Calculated properties

Within r2SCAN meta-GGA, ZrCo₄Ga₃ (#123) is found to have a compression modulus of 160 GPa.

Within r2SCAN+rVV10, Y3Te4 (Pbam) is found to have a compression modulus of 40 GPa.

Within r2SCAN meta-GGA, Hf₂GeSb₃ (#115) is found to have a compression modulus of 100 GPa.

Pd₈TlTe₂ (#12) was studied in r2SCAN meta-GGA, where its compression modulus equals 117 GPa.

β-NaFeO₂ was studied in r2SCAN+U, where its compression modulus equals 77 GPa.

Within GGA-PBEsol, Sc₂N (#166) is found to have a compression modulus of 106 GPa.

Cu₁₂Ga₃Ge (#25) was studied in r2SCAN meta-GGA, where its compression modulus equals 148 GPa.

Within r2SCAN meta-GGA, CaNi₄Ga₂ (#136) is found to have a compression modulus of 129 GPa.

Within r2SCAN+rVV10, YTaGe (#129) is found to have a compression modulus of 115 GPa.

Within DFT-LDA, Hf₃Ni₂Si₃ (#63) is found to have a compression modulus of 191 GPa.

Hf2CoP (P21/m) was studied in r2SCAN meta-GGA, where its compression modulus equals 174 GPa.

CaNi₅B₂ (#71) was studied in r2SCAN meta-GGA, where its compression modulus equals 164 GPa.